Computed values

[DFT-PBEsol] Ga3YN4 (space group Amm2): computed lowest direct band-gap energy E_dir = 1.431 eV